diffusion of the pair of substitutional S and a vacancy on Ir sites along the Σ5 (310)[001] symmetric tilt grain boundary in CsCl-type IrAl; DFT-r2SCAN (remark: not checked against measurements); E_seg relative to the same defect in bulk IrAl (negative = bound) -1.39 eV